Computed values

zinc-blende boron nitride, zirconium substituting for boron, charge-neutral, 1 unpaired spin by PBEsol (partly with r2SCAN force constants) + T-matrix and Boltzmann transport (remark: the same calculation in r2SCAN missed its lab check; leaves out scattering by the defect's spin or reorientation; from a small supercell, whose images affect the defect strongly; the force constants are rough; sensitive to a small gap between the defect's levels) → defect concentration giving Δκ_L/κ_L,0 = −10% at 300 K 2.1e+18 cm⁻³, defect concentration giving Δκ_L/κ_L,0 = −50% at 300 K 3.4e+19 cm⁻³